Relaxed structures from a DFT study of interstitial Au at the 90° Shockley partial in Si (Fd-3m)

They can include metastable forms and reference structures, such as a clean host or a free molecule. Learned potentials proposed many of the starting structures, and made any amorphous part.

The defect in the dipole's cell (AuSi576, charge -1), relaxed in r2SCAN:
577
Lattice="18.8602 -18.9094 0.0129 21.0645 18.9094 -0.0214 0 0 15.3992" pbc="T T T"
Si 19.656 -16.149 0.021
Si 21.84 -15.346 0.022
Si 15.078 -13.002 0.014
Si 21.746 -12.989 0.015
Si 17.298 -12.206 0.017
Si 23.929 -12.157 0.014
Si 10.547 -9.879 0.015
Si 17.262 -9.841 0.014
Si 23.903 -9.815 0.009
Si 19.486 -9.056 0.013
Si 19.511 -6.696 0.015
Si 26.129 -6.69 0
Si 8.261 -5.889 0.009
Si 15.066 -5.901 0.006
Si 21.735 -5.907 0.013
Si 28.342 -5.912 0.019
Si 28.383 -3.564 0.028
Si 15.161 -3.534 0.006
Si 21.828 -3.548 0.019
Si 3.69 -2.759 0.02
Si 17.433 -2.76 0.007
Si 24.054 -2.757 0.014
Si 17.721 -0.41 0.015
Si 24.265 -0.395 0.036
Si 1.125 0.401 0.043
Si 19.955 0.397 0.003
Si 26.491 0.386 0.019
Si 20.249 2.747 0.01
Si 26.977 2.706 -0.005
Si 34.032 2.69 0.011
Si 7.344 2.793 0.001
Si 13.742 2.895 0.017
Si 29.32 3.403 0.032
Si 22.498 3.543 0.012
Si 36.237 3.542 0.006
Si 15.951 3.604 0.008
Si 29.355 5.806 0.014
Si 16.016 5.94 0.006
Si 22.614 5.901 0.007
Si 31.607 6.627 -0.006
Si 18.226 6.712 0.003
Si 24.859 6.677 0.01
Si 24.892 9.043 0.004
Si 18.25 9.058 0.001
Si 13.853 9.833 0.013
Si 20.459 9.85 -0.003
Si 27.13 9.82 0.01
Si 13.833 12.167 0.036
Si 20.428 12.205 -0.007
Si 27.106 12.197 -0.001
Si 22.637 12.993 -0.006
Si 22.547 15.352 -0.008
Si 18.126 16.133 -0.012
Si 30.605 -2.82 0.106
Si 3.379 -0.397 0.088
Si 7.635 0.429 0.071
Si 13.342 0.614 0.264
Si 31.193 -0.597 0.677
Si 11.131 0.619 1.256
Si 33.385 -0.609 1.675
Si 11.718 -3.429 1.806
Si 10.577 2.872 1.76
Si 16.34 -16.148 1.943
Si 18.538 -15.345 1.946
Si 18.431 -12.989 1.94
Si 25.029 -12.957 1.924
Si 13.898 -12.264 1.937
Si 20.636 -12.197 1.938
Si 13.892 -9.872 1.93
Si 20.6 -9.842 1.934
Si 27.189 -9.815 1.906
Si 16.13 -9.069 1.94
Si 29.407 -9.088 1.922
Si 9.431 -9.05 1.941
Si 22.807 -9.04 1.936
Si 29.401 -6.769 1.925
Si 16.16 -6.693 1.943
Si 22.831 -6.691 1.934
Si 9.435 -6.644 1.929
Si 18.404 -5.913 1.942
Si 25.046 -5.907 1.926
Si 11.686 -5.829 1.869
Si 25.126 -3.556 1.932
Si 4.841 -3.538 1.948
Si 18.5 -3.55 1.948
Si 33.76 -2.904 1.922
Si 20.745 -2.757 1.943
Si 14.052 -2.704 1.91
Si 27.563 -0.427 1.91
Si 23.194 0.403 1.944
Si 37.755 0.405 1.925
Si 23.591 2.744 1.937
Si 4.086 2.76 1.936
Si 16.962 2.751 1.937
Si 32.738 3.369 1.923
Si 19.186 3.547 1.938
Si 25.888 3.507 1.94
Si 6.234 3.61 1.907
Si 12.71 3.735 1.92
Si 32.722 5.786 1.917
Si 19.295 5.903 1.93
Si 25.976 5.877 1.935
Si 12.735 6.043 1.927
Si 14.951 6.741 1.929
Si 21.519 6.698 1.931
Si 8.346 6.772 1.862
Si 28.267 9.021 1.934
Si 14.957 9.068 1.933
Si 21.556 9.058 1.926
Si 23.782 9.845 1.927
Si 17.156 9.85 1.924
Si 17.124 12.193 1.92
Si 23.759 12.209 1.923
Si 19.318 12.987 1.92
Si 25.984 13.005 1.924
Si 19.227 15.337 1.914
Si 21.412 16.142 1.916
Si 21.117 18.503 1.931
Si 31.597 -6.007 1.997
Si 31.575 -3.682 2.037
Si 27.343 -2.785 1.957
Si 7.063 -2.708 1.957
Si 14.52 -0.374 2.011
Si 20.96 -0.4 1.958
Si 4.5 0.415 2.008
Si 16.736 0.398 1.965
Si 30.377 2.638 2.018
Si 28.247 6.621 1.953
Si 6.808 -0.34 2.11
Si 29.781 0.335 2.272
Si 11.229 -0.343 3.461
Si 34.31 0.336 3.672
Si 9.472 3.687 3.697
Si 26.091 -9.066 3.839
Si 12.775 -9.04 3.847
Si 26.092 -6.738 3.85
Si 12.789 -6.64 3.825
Si 28.307 -6.036 3.849
Si 10.658 -2.651 3.754
Si 24.273 -0.402 3.845
Si 36.607 -0.416 3.786
Si 26.502 0.364 3.819
Si 33.998 2.696 3.823
Si 13.68 2.785 3.828
Si 36.22 3.528 3.835
Si 9.453 6.012 3.764
Si 11.645 6.778 3.849
Si 18.239 9.042 3.848
Si 24.908 9.063 3.85
Si 20.419 12.194 3.846
Si 27.149 12.247 3.844
Si 22.626 12.985 3.846
Si 22.529 15.341 3.842
Si 18.12 16.143 3.834
Si 19.658 -16.148 3.871
Si 21.841 -15.342 3.871
Si 15.07 -13.016 3.857
Si 21.74 -12.992 3.863
Si 17.292 -12.216 3.861
Si 23.931 -12.192 3.858
Si 10.547 -9.881 3.861
Si 17.264 -9.852 3.86
Si 23.892 -9.849 3.856
Si 19.488 -9.062 3.859
Si 19.518 -6.702 3.859
Si 15.049 -5.875 3.866
Si 21.742 -5.905 3.859
Si 8.324 -5.81 3.863
Si 28.324 -3.729 3.858
Si 34.827 -3.615 3.874
Si 15.117 -3.498 3.874
Si 21.839 -3.55 3.859
Si 8.313 -3.394 3.854
Si 3.665 -2.769 3.865
Si 24.065 -2.758 3.856
Si 17.406 -2.747 3.875
Si 3.351 -0.407 3.875
Si 17.682 -0.394 3.941
Si 1.121 0.403 3.856
Si 13.422 0.427 3.901
Si 19.938 0.401 3.908
Si 26.975 2.696 3.885
Si 20.254 2.75 3.865
Si 7.301 2.894 3.858
Si 22.505 3.548 3.861
Si 15.898 3.551 3.855
Si 29.353 5.817 3.908
Si 15.994 5.901 3.851
Si 22.621 5.91 3.856
Si 31.609 6.623 3.851
Si 18.207 6.691 3.853
Si 24.868 6.691 3.855
Si 11.641 9.097 3.853
Si 13.861 9.816 3.864
Si 20.448 9.839 3.851
Si 27.151 9.856 3.851
Si 13.846 12.138 3.884
Si 16.027 12.954 3.855
Si 30.465 -2.875 3.978
Si 29.318 3.42 3.965
Si 7.717 0.605 4.124
Si 29.888 -0.626 4.468
Si 9.914 0.61 5.128
Si 27.698 -0.611 5.558
Si 10.448 2.855 5.629
Si 11.705 -3.44 5.74
Si 33.454 -0.426 5.69
Si 37.704 0.39 5.724
Si 8.36 6.753 5.714
Si 16.306 -16.161 5.788
Si 18.514 -15.36 5.792
Si 18.418 -13.001 5.79
Si 25.028 -12.942 5.796
Si 13.944 -12.214 5.783
Si 20.626 -12.209 5.789
Si 20.589 -9.853 5.787
Si 13.916 -9.838 5.77
Si 27.196 -9.824 5.759
Si 9.43 -9.056 5.788
Si 16.151 -9.052 5.782
Si 22.797 -9.058 5.781
Si 29.402 -9.06 5.79
Si 9.434 -6.654 5.785
Si 16.179 -6.685 5.78
Si 22.817 -6.711 5.784
Si 29.398 -6.739 5.796
Si 31.608 -6.008 5.815
Si 18.423 -5.908 5.784
Si 25.027 -5.939 5.777
Si 11.678 -5.838 5.763
Si 31.582 -3.686 5.849
Si 4.826 -3.556 5.78
Si 25.086 -3.603 5.783
Si 18.525 -3.549 5.784
Si 27.298 -2.896 5.769
Si 20.773 -2.752 5.786
Si 33.708 -2.793 5.77
Si 7.034 -2.712 5.77
Si 14.008 -2.698 5.821
Si 21.047 -0.401 5.802
Si 4.338 0.409 5.82
Si 23.289 0.402 5.792
Si 16.942 2.75 5.788
Si 4.088 2.772 5.783
Si 23.591 2.752 5.788
Si 19.176 3.544 5.784
Si 25.868 3.525 5.791
Si 32.865 3.496 5.783
Si 6.242 3.632 5.801
Si 12.658 3.59 5.756
Si 12.703 5.936 5.762
Si 19.29 5.902 5.78
Si 25.969 5.891 5.784
Si 32.788 5.87 5.771
Si 14.92 6.687 5.775
Si 21.518 6.693 5.78
Si 28.227 6.663 5.803
Si 14.945 9.021 5.779
Si 28.257 9.046 5.783
Si 21.554 9.052 5.775
Si 17.147 9.82 5.774
Si 23.781 9.836 5.776
Si 17.125 12.163 5.77
Si 23.754 12.199 5.769
Si 19.311 12.989 5.768
Si 25.977 12.989 5.769
Si 19.224 15.347 5.764
Si 21.413 16.146 5.766
Si 21.114 18.51 5.751
Si 6.541 -0.376 5.881
Si 16.554 0.409 5.857
Si 30.636 2.675 5.862
Si 14.24 -0.334 5.952
Si 31.257 0.366 6.043
Si 9.818 -0.374 7.31
Si 10.408 -2.684 7.597
Si 26.774 0.329 7.588
Si 34.477 0.333 7.646
Si 9.466 3.68 7.588
Si 9.443 6.003 7.642
Si 19.652 -16.15 7.716
Si 21.838 -15.347 7.718
Si 15.074 -13.008 7.714
Si 21.745 -12.99 7.713
Si 17.295 -12.207 7.716
Si 23.928 -12.158 7.712
Si 10.551 -9.875 7.715
Si 17.264 -9.841 7.713
Si 23.902 -9.817 7.709
Si 12.785 -9.059 7.697
Si 19.489 -9.053 7.713
Si 26.107 -9.034 7.685
Si 12.812 -6.673 7.675
Si 19.52 -6.692 7.714
Si 26.128 -6.695 7.701
Si 8.261 -5.889 7.709
Si 15.066 -5.9 7.706
Si 21.748 -5.9 7.712
Si 28.34 -5.932 7.719
Si 28.386 -3.59 7.724
Si 34.81 -3.612 7.684
Si 8.188 -3.514 7.699
Si 15.161 -3.534 7.705
Si 21.85 -3.541 7.714
Si 3.689 -2.759 7.718
Si 17.432 -2.759 7.707
Si 24.085 -2.749 7.709
Si 17.716 -0.408 7.712
Si 24.441 -0.406 7.658
Si 36.71 -0.409 7.678
Si 1.115 0.399 7.723
Si 19.949 0.399 7.696
Si 20.25 2.748 7.709
Si 27.022 2.691 7.675
Si 34.02 2.68 7.709
Si 7.344 2.791 7.702
Si 13.739 2.897 7.719
Si 29.334 3.434 7.724
Si 22.502 3.543 7.712
Si 36.226 3.536 7.702
Si 15.947 3.608 7.71
Si 29.362 5.826 7.707
Si 16.013 5.943 7.708
Si 22.614 5.902 7.707
Si 31.614 6.633 7.696
Si 11.645 6.75 7.683
Si 18.223 6.714 7.705
Si 24.861 6.675 7.711
Si 24.893 9.042 7.705
Si 11.642 9.074 7.692
Si 18.248 9.06 7.703
Si 13.861 9.8 7.7
Si 27.13 9.822 7.713
Si 20.456 9.853 7.699
Si 13.847 12.122 7.709
Si 20.426 12.208 7.694
Si 27.106 12.198 7.701
Si 16.024 12.956 7.682
Si 22.636 12.995 7.694
Si 22.545 15.353 7.691
Si 18.113 16.138 7.685
Si 30.605 -2.877 7.807
Si 3.372 -0.398 7.776
Si 7.637 0.428 7.77
Si 13.335 0.616 7.967
Si 31.122 -0.608 8.178
Si 11.128 0.62 8.961
Si 11.718 -3.429 9.506
Si 33.258 -0.593 9.469
Si 10.575 2.872 9.463
Si 16.339 -16.147 9.637
Si 18.536 -15.343 9.642
Si 18.432 -12.987 9.638
Si 25.027 -12.957 9.623
Si 13.901 -12.264 9.638
Si 20.638 -12.195 9.636
Si 13.895 -9.871 9.629
Si 20.604 -9.839 9.634
Si 27.186 -9.817 9.608
Si 9.432 -9.05 9.641
Si 16.133 -9.067 9.639
Si 29.397 -9.083 9.63
Si 22.811 -9.036 9.635
Si 29.392 -6.762 9.641
Si 16.163 -6.691 9.641
Si 22.84 -6.686 9.636
Si 9.436 -6.645 9.629
Si 18.409 -5.91 9.638
Si 25.056 -5.898 9.629
Si 11.686 -5.829 9.569
Si 4.84 -3.537 9.648
Si 18.509 -3.547 9.642
Si 25.144 -3.547 9.636
Si 33.733 -2.886 9.625
Si 20.758 -2.754 9.633
Si 14.052 -2.704 9.61
Si 21.009 -0.401 9.612
Si 27.626 -0.424 9.639
Si 23.271 0.388 9.561
Si 37.759 0.408 9.596
Si 23.61 2.735 9.623
Si 4.083 2.76 9.634
Si 16.961 2.755 9.637
Si 32.743 3.372 9.623
Si 19.186 3.547 9.636
Si 25.91 3.483 9.626
Si 6.231 3.61 9.605
Si 12.709 3.735 9.623
Si 32.727 5.787 9.619
Si 19.295 5.902 9.629
Si 25.987 5.86 9.624
Si 12.734 6.043 9.63
Si 14.95 6.742 9.633
Si 21.52 6.698 9.63
Si 8.343 6.771 9.563
Si 28.268 9.017 9.635
Si 14.956 9.069 9.638
Si 21.556 9.058 9.626
Si 23.782 9.845 9.626
Si 17.154 9.853 9.625
Si 17.121 12.197 9.619
Si 23.759 12.209 9.623
Si 19.314 12.993 9.619
Si 25.983 13.005 9.625
Si 19.22 15.344 9.611
Si 21.407 16.144 9.612
Si 21.117 18.505 9.612
Si 31.612 -6.088 9.662
Si 31.602 -3.794 9.696
Si 27.364 -2.773 9.652
Si 7.062 -2.708 9.656
Si 14.519 -0.374 9.709
Si 4.494 0.414 9.7
Si 16.733 0.4 9.662
Si 30.393 2.641 9.689
Si 28.254 6.615 9.655
Si 6.804 -0.34 9.807
Si 29.848 0.334 9.842
Si 11.23 -0.343 11.164
Si 31.274 -0.629 11.441
Si 34.406 0.344 11.358
Si 9.469 3.69 11.398
Si 12.776 -9.04 11.546
Si 26.104 -9.04 11.539
Si 12.791 -6.639 11.524
Si 10.658 -2.652 11.454
Si 24.252 -0.396 11.512
Si 36.684 -0.388 11.501
Si 1.122 0.406 11.545
Si 26.462 0.374 11.507
Si 34.006 2.697 11.524
Si 13.682 2.784 11.528
Si 22.514 3.538 11.547
Si 36.224 3.526 11.535
Si 22.626 5.902 11.548
Si 9.453 6.015 11.465
Si 24.874 6.68 11.545
Si 18.238 9.041 11.546
Si 24.91 9.056 11.545
Si 20.447 9.84 11.55
Si 20.417 12.196 11.544
Si 27.149 12.245 11.545
Si 22.625 12.986 11.544
Si 22.527 15.343 11.539
Si 18.124 16.16 11.533
Si 19.658 -16.144 11.569
Si 21.842 -15.338 11.57
Si 15.077 -13.017 11.557
Si 21.744 -12.986 11.562
Si 17.297 -12.214 11.561
Si 23.936 -12.182 11.557
Si 10.548 -9.883 11.56
Si 17.266 -9.85 11.558
Si 23.903 -9.835 11.557
Si 19.489 -9.061 11.558
Si 19.519 -6.701 11.557
Si 26.12 -6.704 11.555
Si 15.051 -5.874 11.564
Si 21.741 -5.904 11.557
Si 28.331 -5.941 11.561
Si 8.324 -5.81 11.563
Si 28.373 -3.606 11.583
Si 34.827 -3.597 11.563
Si 15.121 -3.497 11.571
Si 21.843 -3.548 11.554
Si 8.313 -3.394 11.554
Si 30.587 -2.871 11.594
Si 3.663 -2.767 11.563
Si 24.068 -2.757 11.557
Si 17.412 -2.746 11.568
Si 3.35 -0.405 11.569
Si 17.703 -0.395 11.623
Si 13.424 0.426 11.602
Si 19.968 0.396 11.574
Si 20.262 2.747 11.557
Si 26.979 2.69 11.588
Si 7.298 2.895 11.558
Si 15.898 3.554 11.557
Si 29.361 5.792 11.606
Si 15.993 5.906 11.556
Si 31.612 6.621 11.551
Si 18.207 6.691 11.552
Si 11.644 6.783 11.551
Si 11.641 9.104 11.556
Si 13.862 9.823 11.572
Si 27.152 9.851 11.552
Si 13.849 12.145 11.592
Si 16.028 12.968 11.552
Si 29.331 3.385 11.66
Si 7.711 0.605 11.823
Si 9.911 0.61 12.826
Au 29.447 -0.366 13.033
Si 10.447 2.855 13.328
Si 11.707 -3.44 13.439
Si 33.531 -0.419 13.37
Si 37.768 0.402 13.434
Si 8.36 6.76 13.413
Si 16.316 -16.157 13.489
Si 18.52 -15.358 13.494
Si 18.419 -13.001 13.49
Si 25.029 -12.938 13.496
Si 13.954 -12.204 13.481
Si 20.625 -12.212 13.489
Si 20.583 -9.86 13.487
Si 13.921 -9.832 13.47
Si 27.2 -9.815 13.458
Si 9.43 -9.059 13.487
Si 22.787 -9.071 13.481
Si 16.154 -9.048 13.481
Si 29.402 -9.041 13.487
Si 9.434 -6.656 13.484
Si 16.179 -6.682 13.479
Si 22.795 -6.732 13.484
Si 29.402 -6.715 13.494
Si 24.998 -5.97 13.479
Si 31.61 -5.979 13.525
Si 18.422 -5.907 13.482
Si 11.679 -5.839 13.462
Si 31.594 -3.655 13.544
Si 4.825 -3.555 13.479
Si 25.047 -3.65 13.491
Si 18.524 -3.549 13.481
Si 27.23 -2.9 13.498
Si 20.772 -2.753 13.482
Si 33.728 -2.791 13.471
Si 7.032 -2.711 13.47
Si 14.012 -2.698 13.519
Si 27.196 -0.601 13.474
Si 21.035 -0.4 13.491
Si 4.331 0.409 13.521
Si 16.573 0.405 13.548
Si 23.265 0.404 13.477
Si 16.948 2.747 13.485
Si 4.087 2.774 13.483
Si 23.584 2.751 13.485
Si 19.182 3.539 13.479
Si 25.859 3.526 13.485
Si 32.886 3.517 13.48
Si 6.241 3.635 13.501
Si 12.659 3.589 13.454
Si 12.704 5.935 13.46
Si 19.293 5.898 13.476
Si 25.968 5.889 13.482
Si 32.801 5.885 13.47
Si 28.23 6.646 13.499
Si 14.918 6.697 13.481
Si 21.522 6.688 13.474
Si 14.941 9.036 13.491
Si 21.556 9.048 13.472
Si 28.259 9.035 13.482
Si 17.147 9.821 13.472
Si 23.782 9.832 13.471
Si 17.126 12.163 13.464
Si 23.754 12.197 13.466
Si 19.313 12.99 13.467
Si 25.976 12.989 13.468
Si 19.227 15.347 13.458
Si 21.417 16.147 13.467
Si 21.154 18.515 13.461
Si 6.536 -0.375 13.581
Si 14.254 -0.336 13.648
Si 30.664 2.695 13.577
Si 31.427 0.455 13.945
Si 9.817 -0.374 15.008
Si 10.409 -2.683 15.296
Si 34.575 0.36 15.311
Si 9.467 3.682 15.286
Si 9.445 6.006 15.339
Si 12.783 -9.062 15.396
Si 26.11 -9.03 15.386
Si 12.811 -6.675 15.374
Si 34.826 -3.626 15.377
Si 8.188 -3.514 15.398
Si 36.778 -0.41 15.377
Si 11.647 6.752 15.378
Si 11.645 9.076 15.382
Si 16.03 12.948 15.38
